At the r²SCAN+rVV10 level, layered hexagonal (held flat) GaN with Ca on 16.7% of the cation sites and Si on 16.7% of the cation sites (clamped to the wurtzite phase's (0001) plane at 0% biaxial strain, one quasi-random Ga32Ca8Si8N48 cell) shows a N effective coordination number of 3.0 and a mean N bond length of 1.857 Å.